Calculated properties

Q: What does r2SCAN give for HgSe2Zn (R3m)?
A: The rigidity modulus is 19 GPa and the Young's modulus is 52 GPa.

Q: What does PBEsol give for Hf2CN (R-3m) (rich: N)?
A: The surface energy of the most stable facet and termination in the N-rich limit is 1.82 J/m^2 and the work function of the most stable termination of the lowest-energy surface in the N-rich limit is 2.91 eV.

Q: What does a search for hops corrected in HSE06 (with a learned potential, which alone relaxed some or all structures) give for zircon-type YAsO4 (I41/amd)?
A: The copper interstitial migration energy along the most favorable pathway (HSE06) is 0.031 eV.

Q: What does HSE06+D3 give for Rb2Te5 (C2/m)?
A: The magnetization M is 0.00 μ_B/atom.